Simulation summary

crystal & space group & case & theory & remark & surface energy γ [J m-2] \\
\hline
MnRh$_{6}$Al$_{5}$ & Cmmm, orthorhombic & (0 1 0)-oriented surface, film 18.9 angstroms in thickness & HSE06 & doubtful: it includes the strain energy of another functional's geometry & 2.28 \\
Ga$_{2}$BN$_{2}$P & Imm2, orthorhombic & (1 0 0)-oriented surface, film 9.6 angstroms in thickness & PET-MAD-S 1.6 (machine-learned potential) & - & 1.25 \\
BeZnTe$_{2}$ & P3m1, trigonal & (11$\bar{2}$0)-oriented surface, film 8.2 angstroms in thickness & r2SCAN+rVV10 & - & 0.41 \\
Mg$_{6}$Bi$_{2}$N & Fm$\bar{3}$m, cubic & (1 1 1)-oriented surface, film 5.2 angstroms in thickness & r2SCAN & - & 0.60 \\
YAlC & Cmcm, orthorhombic & (1 1 0)-oriented surface, film 16.2 angstroms in thickness & PET-OMAD-S (machine-learned potential) & - & 2.08 \\
Pd$_{2}$SnSe$_{3}$ & P$\bar{3}$m1, trigonal & (0001)-oriented surface, film 10.0 angstroms in thickness & HSE06 & doubtful: it includes the strain energy of another functional's geometry & 0.29 \\
Ba$_{2}$ZnSn & Fm$\bar{3}$m, cubic & (1 1 0)-oriented surface, film 8.7 angstroms in thickness & MACE-MPA-0+D3(BJ) (machine-learned potential) & - & 0.59 \\
TiMoCu & P4/nmm & (100) surface, 4.7 Å film & HSE06 & doubtful: it includes the strain energy of another functional's geometry & 2.62 \\
Fe$_{3}$Al$_{4}$ & I4/mmm, tetragonal & (1 0 0)-oriented surface, film 5.9 angstroms in thickness & HSE06 & doubtful: it includes the strain energy of another functional's geometry & 1.69 \\
CsRbTlBi & Imm2, orthorhombic & (0 1 0)-oriented surface, film 9.4 angstroms in thickness & HISS & doubtful: it includes the strain energy of another functional's geometry & 0.20 \\
RbHg$_{2}$InTe$_{4}$ & I222, orthorhombic & (0 1 0)-oriented surface, film 13.2 angstroms in thickness & rev-vdW-DF2 & doubtful: it includes the strain energy of another functional's geometry & 0.19 \\
Au2Cu3Al2 & C2/m & (001) surface, 18.9 Å film & PBEsol & - & 1.33 \\
Pt$_{4}$GaSn & P4/mmm, tetragonal & (1 0 1)-oriented surface, film 13.7 angstroms in thickness & HSE06 & doubtful: it includes the strain energy of another functional's geometry & 1.21 \\
La$_{6}$InSn$_{2}$ & P$\bar{6}$2m, hexagonal & (10$\bar{1}$0)-oriented surface, film 22.6 angstroms in thickness & HSE06 & doubtful: it includes the strain energy of another functional's geometry & 0.85 \\
Li$_{2}$O (lithium oxide) & P4$_{2}$/mnm, tetragonal & (0 0 1)-oriented surface, film 18.4 angstroms in thickness & optB88-vdW & doubtful: it includes the strain energy of another functional's geometry & 1.40 \\
Ca$_{2}$LaAu$_{2}$ & P4/mbm, tetragonal & (1 0 1)-oriented surface, film 7.6 angstroms in thickness & PET-OMat-S (machine-learned potential) & - & 0.68 \\